DFT results

1. rock-salt silver monochloride, +0.5% biaxial strain parallel to (001): DFT-LDA mh* (harmonic average over directions) 0.592 mₑ, strain-induced change in total energy 0.227 meV atom⁻¹, mean in-plane stress (negative in compression) 0.416 GPa
2. SiGe5N8 [Pm], -1.5% biaxial strain in the (001) plane: r2SCAN meta-GGA (remark: doubtful) mh* (harmonic average over directions) 3.705 mₑ
3. HfZr3S8 [P-43m, no. 215]: DFT (PBEsol) (remark: doubtful) mh* (harmonic average over directions) 0.676 mₑ
4. zinc-blende GaP [F-43m], at 3 GPa: DFT-LDA mh* (harmonic average over directions) 0.217 mₑ [expt.: GaP (F-43m) at ambient pressure: hole mass = 0.5 m_e (298 K)]
5. ScSi2TaO8 [I-4m2, no. 119], +0.75% biaxial strain parallel to (110): DFT (PBEsol) (remark: doubtful) mh* (harmonic average over directions) 2.435 mₑ
6. tetragonal zirconium oxide sulfide, -2.4% biaxial strain parallel to (110): DFT (PBEsol) mh* (harmonic average over directions) 0.474 mₑ, strain-induced change in total energy 18.60 meV atom⁻¹, mean in-plane stress (negative in compression) -9.591 GPa
7. CdSn5S6 [Pm, no. 6]: rVV10 mh* (harmonic average over directions) 0.429 mₑ
8. HfTiO4 (hafnium titanate) [I-4m2, no. 119]: DFT (PBEsol) mh* (harmonic average over directions) 2.463 mₑ